When NbCs₆Sb₃ (P2₁/m) is calculated with r2SCAN+rVV10, the magnetic moment is 0.00 μB per atom.